First-principles data

Formula  Symmetry  Functional  Remark  Formation energy [eV per atom]
PbCd5S4Se2  P3m1  GGA-PBEsol  -  -0.5
La2ZnO2  I4/mmm  vdW-DF-cx  -  -2.4
SrRh2Sn2  I4/mmm  HSE  doubtful: it includes the strain energy of another functional's geometry  -0.8
Cu2Al2S2TeSe  P1  WC  doubtful: it includes the strain energy of another functional's geometry  -0.6
cubic vacancy-ordered double perovskite Rb2TeI6  -  r²SCAN  -  -1.0
Hg4OTe3  P3m1  GGA-PBEsol  -  0.0
Li2BaSrSb2  P-3m1  AM05  -  -0.9
NbScSr2O6  R-3  LDA  doubtful: it includes the strain energy of another functional's geometry  -3.5
CdCa4  I4/m  PET-OMAD-S (machine-learned potential)  -  -0.1
HgN2  C2/m  r²SCAN+rVV10+SOC  -  0.1
SrGeS2  Pm  MS1  -  -1.3
VTi5C3N3  P3m1  r²SCAN  -  -1.4
AlLiI4  I-4  LDA  -  -1.2
Zn2Si2P2SbAs  C2  r²SCAN  -  -0.2
Ba4SbSe2Br  I4/mmm  optB88-vdW  -  -1.9
GaIn2N3  P3m1  RPA@r²SCAN  -  -0.2